At the hybrid DFT (HSE06) level, BaMg (P4/mmm) shows a near-Fermi-level density of states (DOS, window half-width ≈ 0.2 eV) of 0.774 states/eV per atom and an average band velocity magnitude at EF of 5.325 10⁵ m/s.
At the DFT (r2SCAN) level, LuAlO3 (LuAP) (R32) (remark: without LO-TO splitting) shows a highest phonon wavenumber at q = 0 (without LO–TO splitting) of 712 cm-1.
According to optB88-vdW, MoP (molybdenum phosphide) (P-6m2) (+2.4% shear strain between [11-20] and [0001]) has a lowest zone-center optical phonon frequency (negative if imaginary) of 364.3 cm-1.
At the DFT (r2SCAN) level, V4GaGe (P4/mmm) (-1% biaxial strain in the (001) plane) shows a near-Fermi-level density of states (DOS, window half-width ≈ 0.2 eV) of 0.693 states/eV per atom, a strain-induced change in total energy of 2.802 meV per atom and an average in-plane stress (tensile positive) of -3.498 GPa.